When Yb2Pd5Pt (I4/mmm) is calculated with PBEsol, the bulk modulus B0 is 148 GPa.
We ran SevenNet-l3i5 (machine-learned potential) on Ag1 Ni2 Pd6 Sn3 (C2/m) and found that its bulk modulus B0 is 143 GPa.
We ran PET-OMAD-S (machine-learned potential) on Ir2 V1 Zn1 (P4/mmm) and found that its bulk modulus B0 is 238 GPa.
We ran PBEsol on Ga2 Ge1 Rh2 (P-3m1) and found that its bulk modulus B0 is 158 GPa.